Compound & Space group & Theory & Remark & Energy per atom referenced to the P-62m structure [meV/atom] \\
\hline
AgZn$_{5}$ & P4/mmm, tetragonal & WC & doubtful: it includes the strain energy of another functional's geometry & 48.64 \\